Simulation summary

At the DFT (PBEsol) level, ordered TiSi0.5Ge0.5 (Pmmm) shows a frequency of the lowest Γ-point optical mode (negative values denote imaginary frequencies) of 89.39 1/cm.